formula  symmetry  method  net spin moment [μB per atom]
triclinic CoFe₂S₆  P1̄  r2SCAN+rVV10  0.11
NaHfF5  Fmm2  HSE06  0.00
orthorhombic RbLi₂Br₃  Cmc2₁  r²SCAN  0.00
triclinic K₄SnSb₂F₁₄  P1̄  r²SCAN  0.00
triclinic Cu₂PtI₄  P1̄  HSE06+D3  0.00
orthorhombic BeH(BH₄)  I2₁2₁2₁  r²SCAN  0.00
orthorhombic PdTeS  Pca2₁  r2SCAN+rVV10  0.00
orthorhombic MgMn₃Te₄  Fdd2  r2SCAN+rVV10  0.00